Tb2Co2Al (100) (Immm, No. 71), 8.1 Å thick; GGA-PBEsol; surface energy γ: 1.53 J m-2
HfNb2Mo8 (100) (C2/m, No. 12), 7.8 Å thick; r²SCAN; surface energy γ: 3.18 J m-2
YFeSi (P4/nmm), (100) surface, 6.0 Å film; BEEF-vdW (remark: doubtful: it includes the strain energy of another functional's geometry); surface energy γ: 1.77 J m-2
Pb2FeTaO6 (I4/m), (100) surface, 11.2 Å film; HSE06 (remark: not the ground state; doubtful: the cells may differ in a second way, such as a distortion that only some of them made, so their differences needn't come from the stated change); surface energy γ: 0.91 J m-2
ZrCu2Ga (10-10) (P6_3/mmc, No. 194), 3.6 Å thick; HSE06 (remark: doubtful: it includes the strain energy of another functional's geometry); surface energy γ: 1.98 J m-2
MgZr2Rh (110) (P4mm, No. 99), 9.1 Å thick; r²SCAN; surface energy γ: 1.65 J m-2
Ta2AuAl (110) (P4mm, No. 99), 8.0 Å thick; r²SCAN; surface energy γ: 2.05 J m-2
Ca2Bi3 (110) (C2/m, No. 12), 12.0 Å thick; LDA (remark: doubtful: it includes the strain energy of another functional's geometry); surface energy γ: 0.53 J m-2